crystal  symmetry  functional  remark  ΔHf [eV atom⁻¹]
Cs3F4Tl  R3m  PBEsol+D3(BJ)  -  -2.5
AlGa2MgSr  I-4m2  PET-OMAD-S (machine-learned potential)  -  -0.4
NbMoSi4  P4/mmm  PBEsol  -  -0.6
BaSrTiSe4  P21/m  HSE06  -  -1.9
AlAu2Mg  P4/mmm  PET-OMat-S (machine-learned potential)  -  -0.5
CaHg2Sn2Sr  P3m1  HSE06  -  -0.6
PPt5Sn  P4/mmm  PBEsol  -  -0.4
CuSnTe2  R-3m  WC  doubtful: it includes the strain energy of another functional's geometry  -0.1
MgO2Sr  P4/nmm  SCAN  -  -3.0
AsMgRu  P-62m  SCAN  doubtful: it includes the strain energy of another functional's geometry  -0.4
AuIrTi4  P4/mmm  LDA  -  -0.5
Sn2Te6Zr  R-3  optB88-vdW  doubtful: it includes the strain energy of another functional's geometry  -0.3
Rh4SSc4Te3  P-43m  PET-OMat-S (machine-learned potential)  -  -1.0
ordered Rb0.5K0.5O  C2/c  LDA  doubtful: it includes the strain energy of another functional's geometry  -1.3
As3Ca2Ge2P  C2  HSE06  -  -0.6
Al2AsGaP2  I-4m2  r2SCAN  -  -0.6
ScPdCuNi3  R3m  HSE06  -  -0.3
CaCoRuSi2  I-4m2  r2SCAN  -  -0.7
GeNiPt  F-43m  RPA@r2SCAN  -  -0.3
H2Rb2Te  C2/c  optB86b-vdW  doubtful: it includes the strain energy of another functional's geometry  -0.7
GaInSTe  Pmn2_1  PBEsol  -  -0.4
AsGa4PSb2  Pmm2  PBEsol  -  -0.2
CuGaTa4  I422  TPSS  doubtful: it includes the strain energy of another functional's geometry  -0.1
Al5AsPSb3  R3m  SCAN+rVV10  doubtful: it includes the strain energy of another functional's geometry  -0.3
CdInRh2  P4/mmm  r2SCAN  -  -0.4
ScIn3GaN5  R3m  PET-OMAD-S (machine-learned potential)  -  -0.4
CaPd7  Fm-3m  LDA  -  -0.3
ordered K0.25Rb0.75F2  Immm  r2SCAN  -  -1.8
Al2IrRu3Ti2  P4/mmm  PET-OMAD-S (machine-learned potential)  -  -0.8
Mo4Nb2Ta  R3m  HSE06  doubtful: it includes the strain energy of another functional's geometry  -0.1
OSbTa  P2_1/c  r2SCAN  -  -1.1
La2Pd3RhTi4  Amm2  PET-MAD-S 1.6 (machine-learned potential)  doubtful: it relaxed to a cell whose proportions differ from the given one's by over 8%  -0.5